Within PET-OMat-S (machine-learned potential), a (0001) slab of Fe2 Ni7 (P-31m) (t_film = 6.0 Å) is found to have a surface energy σ of 1.87 J/m^2.

The Ta_Co defect in Heusler TiCo2Al (25% Ta substitution) was studied in r2SCAN, where its DOS within ~0.4 eV of E_F equals 0.716 states/eV per atom, its electron spin polarization in an energy window around E_F equals 5.10 %, its net spin magnetization integrated over the cell equals 2.521 Bohr magnetons and its highest spin moment of any atom equals 1.403 Bohr magnetons.

Within HSE06, Nb12Cu3Pb (Fm-3) is found to have a cell volume per atom of 17.1 Å³/atom.

The Hf_Cu defect (site 1 of 2) in enargite-type Cu3PS4 (1 of 12 replaced) was studied in PBEsol, where its calculated widest DOS gap near the Fermi level E_F equals 0.427 eV and its calculated energy of the lowest unoccupied state relative to the highest occupied state equals 0.000 eV.

Within PET-OMat-S (machine-learned potential), a neutral Ge vacancy (site 3 of 3) in La2Ir3RhGe4 (P-4m2) (30-atom cell, from the pure elements) is found to have an energy of formation of 3.20 eV.

Within r2SCAN, the Mn_V[0] defect in Br6 Mn1 V2 (C2/m) (supercell size: 27 atoms) (remark: not the ground state) is found to have a net spin magnetization integrated over the cell of 35 Bohr magnetons and a highest spin moment of any atom of 4.619 Bohr magnetons.

Within PBEsol, Cd substituting for Ag in La4Au3Ag (Pm) (1 in 4) is found to have a DOS within ~0.4 eV of E_F of 0.906 states/eV per atom.

Within PBEsol, the Bi_Nb defect (site 2 of 2) in Ca2 Nb3 O8 (C2/m) (1 of 6 replaced) is found to have a substitution energy E_sub of 3.91 eV.